Formula & System & Functional & Remark & Result \\
\hline
Si(001)-(2×1):H surface & band of the twist of SiH2 bonded to two Si (2 modes per cell) at the reacting site before the step H* + H* → H2(g) (with one atom from each of two neighbouring top atoms that aren't dimerised (SiH-H and SiH-H); each site atom also has an outer H), 2.4 nm² supercell & r²SCAN+rVV10 & - & intensity-weighted harmonic frequency ΣI_iω_i/ΣI_i 606 cm^-1; harmonic freq. (deuterated, H → D) 429 cm^-1 \\
α-cristobalite SiO$_{2}$(101) slab bearing 4.9 NH$_{2}$ per square nanometer of surface & band of the rock of CH3 bonded to N (mixed with the rock of CH3 bonded to C; the lower in wavenumber of 2 such; 5 modes per cell) at the reacting site after the step N-H* + Hf(NEtMe)4 → N-Hf(NEtMe)3* + HNEtMe, 1.6 nm² supercell & rev-vdW-DF2 & such values missed their lab check in r2SCAN+rVV10; one of several forms of this termination; the product may have lower forms & intensity-weighted harmonic frequency ΣI_iω_i/ΣI_i 1074 cm^-1 \\